Computed values

At the r2SCAN level, SiO2 (P3121) (α-quartz structure, in shear on (01-11) along [-12-1-3], other stresses relaxed) (remark: the indices depend on the axes' setting, which may be turned 180° about c from the usual one) shows a separation of the silicon–oxygen neighbours most extended by the load when sheared to 17.5% strain of 1.619 Å, a separation of the silicon–oxygen neighbours most extended by the load when sheared to 21% strain of 1.623 Å, a separation of the silicon–oxygen neighbours most extended by the load when sheared to 24.5% strain of 1.627 Å, a separation of the silicon–oxygen neighbours most extended by the load when sheared to 28% strain of 1.632 Å, a separation of the silicon–oxygen neighbours most extended by the load when sheared to 31.5% strain of 1.638 Å and a separation of the silicon–oxygen neighbours most extended by the load when sheared to 35% strain of 1.644 Å.